Calculated properties

r²SCAN molecular dynamics gives the recoil ejection of OH from the surface of 4H-SiC(0001), with one OH on each top Si atom (6.957 eV center-of-mass recoil of OH along the outward normal, with its O atom 0.41 Å below the highest atom and 1 O-Si bond to the substrate, cell area 0.98 nm², T = 0 K, one trajectory) a largest force drawing OH back toward the surface of 4.24 eV/Å, an upward displacement of the OH at maximum restoring force of 0.44 angstrom, a polar ejection angle θ of OH at the moment of escape of 12 °, an in-plane translational energy of OH on leaving the surface of 0.04 eV, a rotational and vibrational kinetic energy of OH on leaving the surface of 0.01 eV and a slab kinetic energy at the moment of OH escape of 0.29 eV.